First-principles data

| Formula | Space group | System | Functional | Remark | Result | experiment |
|---|---|---|---|---|---|---|
| ZnCd5Se6 | P31m | - | optB86b-vdW | doubtful: it includes the strain energy of another functional's geometry | enthalpy of mixing ΔH_mix from the P63mc end members CdSe and ZnSe 2.922 meV atom⁻¹ | - |
| K2HfTeO6 | Fm-3m | under uniaxial strain of +2.4% in the [001] direction | r2SCAN-L | - | energy difference ΔE with respect to the unstrained lattice 7.143 meV atom⁻¹; uniaxial stress (tension positive) 7.529 GPa | - |
| HfZrSn2Te8 | I-4m2 | - | rev-vdW-DF2 | - | density of electronic states g(E) within roughly 0.4 eV on either side of the Fermi level 0.478 states/eV per atom | - |
| YZn3Ru2 | Cmmm | on the lattice of YZn3Co2 | PET-OMat-S (machine-learned potential) | without LO-TO splitting | highest Γ-point phonon frequency 326 cm-1 | - |
| YAuP2 | I-4m2 | - | DFT (PBEsol) | - | in-plane ρλ product 27.35 10⁻¹⁶ Ω m²; c-axis resistivity scaling figure of merit (ρ0λ) 30.80 10⁻¹⁶ Ω m² | - |
| K2ScInI4Br2 | P-1 | - | r2SCAN-L | doubtful | electron band mass 1.29 m0 | - |
| Hf2Zr2CN3 | P3m1 | - | DFT (PBEsol) | - | intrinsic resistivity at 300 K 19.1 μΩ·cm | - |
| Cs2Co4Se3S | Amm2 | - | optB86b-vdW | - | density of electronic states g(E) within roughly 0.2 eV on either side of the Fermi level 0.813 states/eV per atom; spin polarization near EF 37.97 %; largest single-site spin moment (m_max) 0.742 Bohr magnetons | - |
| SrYAl4 | F-43m | - | r2SCAN+D3(BJ) | - | density of electronic states g(E) within roughly 0.4 eV on either side of the Fermi level 0.497 states/eV per atom | - |
| GaSe | Pnnm | - | HSE06 hybrid DFT | - | calculated minimum vertical band gap 2.329 eV | GaSe (phase not stated): smallest direct gap 2.0 eV (single crystal, 298 K, E0 reflection peak at zone centre, same for both polarizations) |
| MgZn3Se3Te | Amm2 | -3% (001) biaxial strain | DFT-LDA | - | energy difference ΔE with respect to the unstrained lattice 10.19 meV atom⁻¹; avg. in-plane stress (+ = tension) -2.298 GPa | - |
| Al3N2P | Imm2 | - | PET-OMat-S (machine-learned potential) | - | softest optical mode frequency at q = 0 (negative if unstable) 189.4 cm-1 | - |